At the PBE level, CdSnO3 (space group #12) shows a min. NN distance for Sn of 1.983 Å.
According to PBE, ZnSnO3 (space group #8) has a min. NN distance for Sn of 1.936 Å.
According to PBEsol, K2SnCl6 (space group P21/c) has a min. NN distance for Sn of 2.441 Å.
At the PBE level, K2SnBr6 (space group P21/c) shows a min. NN distance for Sn of 2.648 Å.